1. trigonal Nb4S3Se5 (space group P3m1), under uniaxial strain of +2.4% in the [1-100] direction: rVV10 V/N 22 Å3/atom
2. monoclinic Sc2BiS (space group C2/m): r²SCAN+SOC V/N 22 Å3/atom
3. CsKTe (space group P4/nmm): LDA theoretical minimum vertical band gap 1.704 eV
4. monoclinic InGa3PSb3 (space group Cm): OFR2 density of electronic states g(E) within roughly 0.2 eV on either side of the Fermi level 0.393 states/eV per atom
5. Sc2Se2O6ClF (space group Pm): SevenNet-l3i5+D3(BJ) (machine-learned potential) V/N 17 Å3/atom
6. hexagonal ZrS2 (zirconium disulfide) (space group P63mc): r²SCAN+D3(BJ) V/N 23 Å3/atom
7. tetragonal W5Mo4 (space group I4/mmm), under 2.5 GPa pressure: HSE06 density of electronic states g(E) within roughly 0.2 eV on either side of the Fermi level 0.365 states/eV per atom
8. Hf4ZrN4 (space group I4/m): HSE06 V/N 13 Å3/atom